ZrO2 in the antipolar Pbca structure with a cation-site Sn doping level of 6.25%, in-plane cell vectors of the polar phase's (001) plane scaled by +2% biaxial strain, own orientation of lowest energy, one special quasi-random Zr30Sn2O64 cell / r2SCAN+rVV10 / effective coordination number of Sn: 6.8 / mean bond length of Sn: 2.149 Å / effective coordination number of Zr: 6.8 / mean bond length of Zr: 2.164 Å / effective coordination number of O: 3.4 / mean bond length of O: 2.160 Å
P21/c Hf0.25Zr0.75O2 with 3.12% of the cations replaced by Ti, zero stress, one Zr24Hf7TiO64 special quasirandom structure (SQS) / r2SCAN+rVV10 (remark: not checked against measurements) / energy relative to the polar Pca21 phase: -37.3 meV per formula unit
aqueous-phase acidic hydrolysis of the silicon–nitrogen bond by H3O⁺ in silicon nitride modeled as the SiF3-NHSiH3 cluster, 1 M etchant, 4 more waters treated explicitly, associative channel / PBE0-D3(BJ)/SMD//B3LYP-D4 (remark: this method missed its lab check; probably too high, as the hydronium must stay beside the bond) / Gibbs energy of the reactant complex relative to the separated reactants (25 °C): 23.8 kJ/mol / Gibbs energy of the first transition state relative to the separated reactants (Si-O forms, 25 °C): 41.2 kJ/mol / Gibbs energy of the first intermediate relative to the separated reactants (adduct, 25 °C): 34.5 kJ/mol / Gibbs energy of the second transition state relative to the separated reactants (2 H transfers, 25 °C): 30.6 kJ/mol / Gibbs energy of the second intermediate relative to the separated reactants (adduct, 25 °C): -3.2 kJ/mol / Gibbs energy of the product complex relative to the separated reactants (25 °C): -36.9 kJ/mol
scission of the Si-N bond of Si(NH2)3-NH2 (a Si3N4 model cluster) by OH⁻ in aqueous solution, 1 M etchant, 4 more waters treated explicitly, associative channel / ωB97M-V/SMD//B3LYP-D4 (remark: this method missed its lab check; ωB97M-V's Si-N barriers are far below those from measured etch rates) / gas-phase electronic part of the Gibbs energy barrier at 25 °C: -1.1 kJ/mol / continuum solvation part of the Gibbs energy barrier at 25 °C: -2.8 kJ/mol / zero-point part of the Gibbs energy barrier at 25 °C: 11.8 kJ/mol / thermal enthalpy part of the Gibbs energy barrier at 25 °C: -2.0 kJ/mol / entropic (-TΔS) part of the Gibbs energy barrier at 25 °C: 55.2 kJ/mol